Computed values

1. SrCu2O2 in I41/amd, +2% uniaxial strain along [001]: PBEsol volume 14.3 Å³/atom
2. W₄V₂CN in P3̄m1: HSE06 volume 12.8 Å³/atom